Computed values

cubic carborundum (SiC) in #216, Ga_Si at the (111) intrinsic stacking fault, in the q = -1 charge state by PBEsol on rescaled r2SCAN geometries (VASP) (remark: not checked against measurements; uncertain by about 0.01 eV from the potential step across the fault) → dopant segregation energy at the site closest to the fault plane, taken from the side of the polar fault with the lower dopant energy, negative values meaning segregation is favored 0.082 eV, minimum segregation energy over sites near the planar fault, for the side of the polar fault on which the defect has the lower energy, negative if bound to the fault -0.028 eV
cubic copper (Cu) in #225, Se_Cu at the unstable stacking fault along the 1/2[1-10] slip path on (110) by PBEsol on r2SCAN geometries (remark: not checked against measurements) → ΔE_seg (site adjacent to the fault plane, nearest position, negative = segregation favored) -0.518 eV
hexagonal elemental ruthenium (Ru) in #194, Hf_Ru at the unstable stacking fault along the 1/3[-12-10] slip path on (10-10) by DFT (r2SCAN) (remark: not checked against measurements; the reference site may not be converged) → ΔE_seg (site adjacent to the fault plane, nearest position, negative = segregation favored) -0.897 eV
Rh in Fm-3m, La on Rh's site at the coherent twin boundary on (111) by RPBE on r2SCAN geometries (remark: not checked against measurements) → ΔE_seg (site adjacent to the fault plane, nearest position, negative = segregation favored) -0.035 eV, ΔE_seg (most favorable site near the fault, negative = segregation favored) -0.131 eV
cubic platinum (Pt) in #225, Sn_Pt at the unstable stacking fault along the 1/6[11-2] slip path on (111) by DFT (r2SCAN) (remark: not checked against measurements) → ΔE_seg (site adjacent to the fault plane, nearest position, negative = segregation favored) -0.138 eV, change in fault energy per 1% of sites, estimated for a dilute random solid solution -7.5 mJ/m²
cubic germanium (Ge) in #227, nitrogen at a substitutional germanium site at the extrinsic stacking fault on the (111) plane, 0 charge state, its own carrier present, heavy-doping regime by HSE06 on r2SCAN geometries (VASP) (remark: not checked against measurements; the cell has little or no gap) → ΔE_seg (site adjacent to the fault plane, nearest position, negative = segregation favored) -0.039 eV, ΔE_seg (most favorable site near the fault, negative = segregation favored) -0.050 eV